Calculations on a substrate-free HfO2 film 6 cation layers thick, cut parallel to the (100) plane of the non-polar Pbcn crystal (indexed in a 4.9 × 5.7 × 5.2 Å basis, double-sided HF adsorption, 1 per side per 30 Å² cell) with HSE06 on r2SCAN+rVV10 geometries (remark: this method missed its lab check; sensitive to the arrangement of H; the k-mesh can miss a band edge) yield an ionisation energy from the bulk band edge (mean of both faces) of 9.15 eV.
Calculations on a freestanding (112)-oriented tetragonal ZrO2 (P42/nmc) thin film with a thickness of 8 cation layers (indexed with a = 3.6 Å, b = 3.6 Å, c = 5.2 Å, O adatoms in a peroxo configuration, 1 per 37 Å² cell on each face) with r2SCAN+rVV10 (remark: not checked against measurements; the k-mesh can miss a band edge) yield an ionization energy averaged over both surfaces of 6.65 eV, a depth of the conduction band minimum below the vacuum level, averaged over both faces of 2.88 eV and a calculated bandgap energy (counting any surface states) of 3.78 eV.
With r2SCAN+rVV10, we obtain for a freestanding (001)-oriented tetragonal Hf0.5Zr0.5O2 (P42/nmc) thin film with a thickness of 4 cation layers (hkl relative to a 3.6 Å × 3.6 Å × 5.2 Å cell, alternating Hf and Zr cation planes, unpassivated) (remark: the same calculation in HSE06 missed its lab check; it may have no barrier to the lower form; only metastable; the k-mesh can miss a band edge) an ionisation energy from the bulk band edge (mean of both faces) of 8.08 eV.